{"compound": "Pt₂Fe₂V", "space_group": "C2/m", "method": "DFT-r2SCAN", "logarithmic volume derivative of the magnetic moment": 0.90, "bulk modulus B [GPa]": 193}